Computed values

## fcc Rh Σ3(112)[1-10] symmetrical tilt grain boundary with Pt solute, solute coverage of one atom per 0.71 nm²
RPBE results
remark: the same calculation in r2SCAN missed its lab check
segregation energy from a substitutional site in bulk Rh (negative if bound) (most stable site): -0.10 eV